Computed values

* monoclinic arsenic telluride, iron at the tellurium position (site 3 of 3), site fraction 1/18: HSE06 calculated width of the largest electronic gap close to E_F 0.473 eV, calculated HOMO-LUMO gap 0.473 eV, total magnetization of the cell 2 μB, maximum site-projected spin moment 2.989 μB; vs experiment: undoped As2Te3 (C2/m): band gap 1.0 eV (298 K)
* gold bismuth antimonide (AuBi₂Sb) [R-3m], (11-20) facet, 10.7 Å thick layer: r2SCAN+SOC vacuum work function 4.31 eV